Calculated properties

Q: What does r²SCAN-D4//ωB97X-D3(BJ) give for gas-phase ligand exchange between HfH2(CH3O)2 and SiH4 to form HfH3(CH3O) and SiH3OCH3 (remark: not checked against measurements)?
A: The reaction enthalpy ΔH_r (298 K) is 126.5 kJ mol⁻¹.